Computed values

With r2SCAN on HSE06 geometries, we obtain for the V<sub>Al</sub>–B<sub>Al</sub> complex in w-AlN (charge -1, spin 1, about C1 symmetry, nucleus: Al with 4 N at 1.87 to 1.93 Å, 4.72 Å from the atom with the most spin) a quadrupole coupling eQVzz/h of ²⁷Al of 6.13 MHz and a net spin on the atom (in its Voronoi cell) of -0.004 electrons.
Calculations on the band of the C-O stretch of CO bonded to three Rh (one mode per cell) at the reacting site after the step Ni(CO)4 → Ni(CO)3* + CO* on bare rhodium (111) substrate (1.0 nm² surface cell) with rev-vdW-DF2 (remark: such values missed their lab check in r2SCAN+rVV10; the product may have lower forms) yield a harmonic wavenumber of 1724 cm-1.
With PBE0-D3(BJ)//ωB97X-D3(BJ) (ωB97X-V for some structures), we obtain for the vapor-phase oxidative addition (OA) step RuCl4 + CH3CH2I → Ru(C2H5)Cl4I (remark: the same calculation in ωB97M-V missed its lab check on transition metals' reaction enthalpies; a ground state's spin is unsure; spin-contaminated; a species has a lower, rearranged form; a species is a high-lying triplet, not what would really form) a reaction enthalpy at 298 K of 57.3 kJ/mol.
With HSE06 on r2SCAN+rVV10 geometries, we obtain for tin-doped rocksalt Zn<sub>0.67</sub>Mg<sub>0.33</sub>O, dopant site fraction 4.17%, compensating cation-vacancy site fraction 4.17% (fully relaxed, single Zn<sub>28</sub>Mg<sub>16</sub>Sn<sub>2</sub>O<sub>48</sub> SQS) (remark: the same calculation in r2SCAN+rVV10 missed its lab check) an energy relative to the wurtzite phase of 43.7 meV per formula unit.
Calculations on Sr,W co-doped antipolar orthorhombic Pbca ZrO<sub>2</sub> with 6.25% Sr and 6.25% W on the cation sites (fully relaxed, single Zr<sub>28</sub>Sr<sub>2</sub>W<sub>2</sub>O<sub>64</sub> SQS) with r2SCAN+rVV10 yield an effective coordination number of O of 3.2 and a mean bond length of O of 2.131 Å.
Calculations on the aqueous cleavage of the Ge-O bond of GeH2(GeH3)-OH (a cluster model of germanium) by water (pure water, 3 explicit water molecules added, via the associative pathway) with ωB97M-V/SMD//B3LYP-D4 (remark: this method missed its lab check) yield an electronic energy of the reactant complex relative to the separated reactants of -29.5 kJ/mol, an electronic energy of the first transition state relative to the separated reactants (Ge-O forms and 2 H transfers) of 61.0 kJ/mol, an electronic energy of the intermediate relative to the separated reactants (adduct) of 60.4 kJ/mol, an electronic energy of the second transition state relative to the separated reactants (Ge-O breaks and 2 H transfers) of 60.5 kJ/mol and an electronic energy of the product complex relative to the separated reactants of -29.0 kJ/mol.
With DFT-LDA, we obtain for Bi/Na-substituted SrTiO<sub>3</sub> in the perovskite structure (1 Sr-site Bi and 1 Sr-site Na per 8 f.u.) (lowest-energy supercell configuration found, free of stress, orthorhombic Pmm2, pseudocubic cell edges a ≤ b ≤ c) (remark: the same calculation in r2SCAN+rVV10 missed its lab check; functionals give different space groups; the cell is polar, so this may be a frozen ferroelectric's response; omits the quantum motion that keeps real SrTiO3 non-polar) a soft-mode frequency along a of 39 cm-1, a soft-mode frequency along b of 51 cm-1, a soft-mode frequency along c of 61 cm-1, a soft-mode share of the ionic permittivity along a of 0.62, a soft-mode share of the ionic permittivity along b of 0.46 and a soft-mode share of the ionic permittivity along c of 0.22.
With r2SCAN on HSE06 geometries, we obtain for an Ag<sub>Ge</sub> center in rutile GeO<sub>2</sub> [No. 136] (charge 0, spin 1/2, about D2h symmetry) a net spin on all the Ag atoms of 0.41 electrons, a net spin on all the Ge atoms of 0.01 electrons and a net spin on all the O atoms of 0.58 electrons.
Calculations on the ligand transfer F* + NbCl5 → Cl* + NbFCl4, which hands Cl to a top Zn atom (originally bonded to 5 F) on (110) ZnF<sub>2</sub> surface (1.65 nm² supercell) with HSE06-D3(BJ)//r2SCAN+rVV10 (remark: not checked against measurements) yield an adsorption energy before reaction (negative if bound) of -1.61 eV, a reaction energy (from the separated reactants to the adsorbed products, before desorption) of -1.64 eV and a reaction energy (from the separated reactants to the separated products, in the surface's lowest form found) of -0.44 eV.
Calculations on an O atom (bonded to 3 In and 1 Zn; 3.01 Å from the defect) at an O vacancy with one H 3.4 Å away (charge -1; as H on metal; the missing O was bonded to 1 In, 1 Ga and 2 Zn; the metals nearest to the vacant site are In at 1.4 Å, In at 2.1 Å, In at 2.1 Å, Zn at 3.0 Å and Ga at 3.4 Å) in non-crystalline In–Ga–Zn oxide with [In]:[Ga]:[Zn] = 4:2:3 with LAK on r2SCAN geometries (remark: such values missed their lab check; a learned potential made the glass; metals trap two of the electrons, and in HSE06 such forms are almost never as stable as charge +1) yield a quadrupole coupling C_Q of ¹⁷O of 1.84 MHz.
Calculations on the gas-phase dissociative electron attachment e⁻ + GaF3(SMe2) → GaF2(SMe2) + F⁻ with CCSD(T)//ωB97X-D3(BJ) (remark: not checked against measurements) yield a thermochemical threshold energy at 0 K of 2.31 eV.
Calculations on a Zn atom (bonded to 4 O; 2.42 Å from the defect) at interstitial H (charge -1; as a hydroxyl; nearest metals Zn at 2.4 Å, Zn at 2.4 Å, Zn at 2.5 Å, Ga at 2.6 Å and Zn at 2.8 Å) in gallium zinc oxide (amorphous, 1 Ga per 5 Zn) with r²SCAN (remark: such values missed their lab check; a learned potential made the glass; metals trap two of the electrons, and in HSE06 such forms are almost never as stable as charge +1) yield a quadrupole coupling C_Q of ⁶⁷Zn of 18.8 MHz and a field-gradient asymmetry η of 0.44.
Calculations on the etch step F2(g) → F (on a further Si) + F (on the site's own Si), with the surface's Si-Si (the named bond) parted (the first reaction of F2 near the Si-Si back bond of (*O)(*Si)(*SiF)SiF; O inserted in one of its back bonds) on F-terminated Si(100)-(2×1) (one F per dimer atom) (cell area 1.18 nm²) with rev-vdW-DF2//r2SCAN+rVV10 (remark: not checked against measurements) yield an adsorption energy before reaction (negative if bound) of -0.19 eV and a reaction energy (from the separated reactants to the product) of -6.16 eV.
Calculations on a free-standing 1.75 nm thick (001) film of Ni2Si [Pnma] (30 atomic layers, both faces Ni-terminated and cut 0.64 Å above the next Si layer, 300 K, current along [100]) with PBEsol on rescaled r2SCAN geometries (remark: not checked against measurements) yield a ballistic conductance per width of 10.6 G₀/nm, a ballistic conductance per cross-sectional area of 0.467 ×10¹⁵ S/m², a ratio to the bulk's ballistic conductance per area of 0.681 and a ratio to the bulk's conductivity (at the same constant relaxation time) of 0.514.
With r²SCAN, we obtain for the Cu<sub>i</sub>–Zr<sub>Hf</sub> complex in monoclinic HfO<sub>2</sub> (in the q = +3 charge state) (remark: such values missed their lab check, which had only other elements) an initial-state Hf 4f binding-energy shift from the perfect crystal (one atom 2.4 Å from the defect's centre) of 0.74 eV, an initial-state Hf 4f binding-energy shift from the perfect crystal (one atom 2.7 Å from the defect's centre) of 0.84 eV, an initial-state Hf 4f binding-energy shift from the perfect crystal (one atom 3.9 Å from the defect's centre) of 0.70 eV and an initial-state Hf 4f binding-energy shift from the perfect crystal (one atom 4.2 Å from the defect's centre) of 0.80 eV.
With GGA-PBEsol, we obtain for the band of the O-H stretch of hydrogen-bonded OH bonded to two Al (the lower in wavenumber of 2 such; one mode per cell) at the reacting site after the step O-SiMe3* + AlMe3 → O-AlMe2* + SiMe4 (earlier: SiMe3(NMe2) binds at O-H and loses NMe2 as HNMe2) on surface-hydroxylated α-Al<sub>2</sub>O<sub>3</sub>(0001) with bridge-bonded OH at an areal density of 15.3 nm⁻² (1.4 nm² surface cell) (remark: the product may have lower forms) a mean length of the stretching bonds of 0.985 Å.